Computed values

Formula & Space group & System & Method & Remark & Result \\
\hline
interstitial F at the Σ3 (111)[1-10] symmetric tilt grain boundary in CsCl-type NiAl & - & 1.76 solute atoms per nm² & GGA-PBEsol & not checked against measurements & segregation energy relative to the equivalent site in bulk NiAl (negative if bound), most stable site -1.48 eV \\
ZnInGaO4 & R3m & V on In's site, ordered model, charge +2 & GGA-PBEsol & its small supercell probably lowers the symmetry & smallest eigenvalue of the on-site force-constant matrix of V 18.0 eV/Å²; intermediate principal on-site spring constant k$_{mid}$ of vanadium 26.8 eV/Å²; maximum principal value of the onsite force-constant tensor Φ$_{ii}$ of the vanadium atom 26.8 eV/Å² \\
gaseous TiCl3(SMe) & - & name: trichloro(methanethiolato)titanium & binary-encounter-Bethe (BEB) theory on Hartree-Fock orbitals with an ωB97M-V threshold & not checked against measurements; Hartree-Fock's electronic state may differ from DFT's & Maxwellian electron-impact ionization rate coefficient at T$_{e}$ = 2 eV 3.2e-16 m³/s; Maxwellian electron-impact ionization rate coefficient at T$_{e}$ = 3 eV 3e-15 m³/s; Maxwellian electron-impact ionization rate coefficient at T$_{e}$ = 5 eV 2.2e-14 m³/s; Maxwellian electron-impact ionization rate coefficient at T$_{e}$ = 10 eV 1.2e-13 m³/s \\
BH$_{2}$OC(CH$_{3}$)(CHC(CH$_{3}$)(O))/Mo(110) & - & - & rev-vdW-DF2 & - & shortest B–Mo bond length between adsorbate and surface 2.32 Å; shortest H–Mo bond length between adsorbate and surface 1.97 Å; shortest O–Mo bond length between adsorbate and surface 1.99 Å; shortest C–Mo bond length between adsorbate and surface 2.23 Å; adsorbate B–H bond length 1.28 Å; adsorbate B–O bond length 1.47 Å \\
AlMe3 adsorbed on amorphous Al2O3 with 7.2 OH per nm² & - & molecularly adsorbed at 0.90 per nm² & rev-vdW-DF2//r2SCAN+rVV10 & not checked against measurements; one small patch, and a learned potential made the glass; the surface is metastable, as it has a lower form; at best metastable, as a reacted form is lower in r2SCAN+rVV10; a bond of the surface opens & E$_{ad}$ with ½ E(Al2Me6) as the gas-phase reference -1.16 eV \\
Al on Ga's site near the interface of amorphous SiO2 on amorphous InGaZnO4 (model 2) & - & 6.4 Å into the amorphous InGaZnO4 from interface 1 & TASK & one site in one model; shallow levels aren't counted & stable charge state across the a-InGaZnO$_{4}$ band gap 0.00 e \\
AlN(10-10), with one F on each top Al and one H on each top N & - & band of the N-H stretch of weakly hydrogen-bonded NH bonded to three Al (6 modes per cell), 0.9 nm² cell & rev-vdW-DF2 & - & mean internuclear distance r of the bonds taking part in the stretch 1.037 Å \\
gaseous CBrI & - & name: bromoiodomethylene & ωB97X-D3(BJ) & - & internuclear separation R(C–Br) 1.860 Å; internuclear separation R(C–I) 2.071 Å; bromine–carbon–iodine angle 110 degrees \\
wurtzite GaN with 33.3% La on the cation sublattice & - & (0001) film, equibiaxial strain +3%, one SQS realization, cell contents Ga$_{32}$La$_{16}$N$_{48}$ & GGA-PBEsol & not checked against measurements & clamped static relative permittivity perpendicular to the c axis 19.18; static dielectric constant along c at fixed strain 22.24 \\
gaseous LaH(vinyl) & - & name: hydrido(vinyl)lanthanum & ωB97M-V//ωB97X-D3(BJ) & not checked against measurements & IE_ad 5.11 eV \\
B-diniobium pentoxide & - & interstitial ruthenium atom & r2SCAN with HSE06 band edges & a lower state may be missing; an unsure finite-size correction; a charge may not be stable; such peaks were too low in GaN & peak photon energy emitted if electron capture by the +4 charge state is radiative 1.42 eV \\
Cu$_{2}$O(100) with a bridging OH density of 5.6 nm⁻², as a model of the native oxide on Cu & - & reaction Si(nPr)(OMe)3 → Si(nPr)(OMe)2* + OMe* (Si(nPr)(OMe)3 = trimethoxy(propyl)silane), 1.43 nm² supercell, gas pressure 10 Pa & transition-state theory on r2SCAN+rVV10 & this method missed its lab check on sticking probabilities; a lower path may exist; a product has no bond to the surface, and might desorb; the product can fall back, so it assumes a further step that takes 1 s; with estimated vibrations & log10 of net reaction events per site per second at 150 °C, disregarding competing reactions -4.4; log10 of net reaction events per site per second at 250 °C, disregarding competing reactions -6.0; log10 of net reaction events per site per second at 350 °C, disregarding competing reactions -7.9; log10 of net reaction events per site per second at 450 °C, disregarding competing reactions -9.2 \\